Calculated properties

compound	space group	case	functional	remark	result
Co3Pd	Pmmm	-	PW91	-	density of states within about 0.2 eV of the Fermi energy 0.989 states/eV per atom; average Fermi velocity 2.985 10⁵ m/s; DOS spin polarization near E_F -73.36 %; highest spin moment of any atom 1.788 μB
BaO6SnZr2	Pmm2	-	r²SCAN	-	computed min. direct gap 3.466 eV
InO4ScZn	R3m	-	MACE-MPA-0 (machine-learned potential)	without LO-TO splitting	highest optical phonon frequency at Γ 561 cm⁻¹
BaO6SrTa2	P4/mmm	on the lattice of BaSrRu2O6	GGA-PBE	-	mean nearest-neighbour distance 2.160 Å; average nearest-neighbor distance at the 6-coordinate Ta site 2.002 Å
Cl2Li5N	R-3m	-0.75% uniaxial strain along [1-100]	HSE06	-	computed band gap 3.11 eV
Hf2O8TiW	Cmmm	-	PET-OMat-S (machine-learned potential)	without LO-TO splitting	highest optical phonon frequency at Γ 779 cm⁻¹
Co6Ge3Si3Ti	P-6m2	-	PET-OMat-S (machine-learned potential)	-	polycrystalline shear modulus in the Voigt-Reuss-Hill approximation 114.3 GPa; E_VRH 284.3 GPa; elastic tensor component C11 314.8 GPa; elastic tensor component C12 93.80 GPa; elastic tensor component C13 103.6 GPa; elastic tensor component C33 454.8 GPa
A15 Ti3Ir	Pm-3n	-3% biaxial strain in the (111) plane	LAK	-	density of states within about 0.2 eV of the Fermi energy 1.117 states/eV per atom; strain energy E_s 11.68 meV/atom; average in-plane normal stress (+ tensile, − compressive) -6.735 GPa
BaCr2O7Sb2	C2	-	r²SCAN	-	highest spin moment of any atom 2.710 μB
Ti3Sb	Pm-3n	-	r²SCAN	-	density of states within about 0.2 eV of the Fermi energy 1.600 states/eV per atom
Cu3Au-type Cu3Pd	-	+2% biaxial strain in the (111) plane	MEAM (force field)	-	strain energy E_s 7.630 meV/atom; average in-plane normal stress (+ tensile, − compressive) 4.744 GPa
Ge5Si7	P3m1	-1% biaxial strain in the (10-10) plane	GFN1-xTB (tight binding)	-	strain energy E_s 2.287 meV/atom; average in-plane normal stress (+ tensile, − compressive) -1.595 GPa